DFT results

Calculations on the etch step (*Si)Si(OH)3 + H2O(g) + NH3(g) → *SiH + NH3(g) + Si(OH)4(g) (H2O breaking the last Si-Si back bond, with NH3 as the proton's relay; once the site has reacted with 2 H2O) on H-Si(111) surface with each top Si atom singly terminated (1.15 nm² surface cell) with HSE06-D3(BJ)//r2SCAN+rVV10 (remark: its k-points omit Γ, so the gap may be too wide) yield a calculated Eg of the thin slab before reaction, surface states included of 1.93 eV, a HOMO level of the slab before the etch step (E_vac = 0) of -5.13 eV and a lowest unoccupied level of the slab relative to the vacuum level before reaction of -3.20 eV.

With HSE06-D3(BJ)//r2SCAN+rVV10, we obtain for the etch step (*NH)(*O)2SiF + HF(g) → (*NH)(*O)SiF2 + *OH (HF breaking the Si-O back bond; NH in place of one of the site's O neighbours) on α-cristobalite SiO2(101) with 4.9 single silanols per nm² (1.63 nm² cell) a calculated Eg of the thin slab before reaction, surface states included of 6.92 eV, a HOMO level of the slab before the etch step (E_vac = 0) of -8.23 eV, a lowest unoccupied level of the slab relative to the vacuum level before reaction of -1.31 eV and a calculated thin-slab band gap including surface states with the products adsorbed of 6.78 eV.

With HSE06-D3(BJ)//r2SCAN+rVV10, we obtain for the etch step (*N)3Si(NH2) + HF(g) + HF(g) → (*N)2SiF(NH2) + *NH + HF(g) (HF breaking the Si-N back bond, with a second HF as the proton's relay) on amorphous Si3N4 surface terminated with 4.3 NH2 and 4.3 NH per nm² (Si center with Si-N distances of 1.72, 1.75, 1.77 and 1.77 Å before reaction, 1.77 Å bond cleaved, 1.16 nm² simulation cell) (remark: one patch of a glass that a learned potential made; one site of one small amorphous model; the surface is metastable, as it has a lower form) a calculated Eg of the thin slab before reaction, surface states included of 4.34 eV, a HOMO level of the slab before the etch step (E_vac = 0) of -5.17 eV and a lowest unoccupied level of the slab relative to the vacuum level before reaction of -0.83 eV.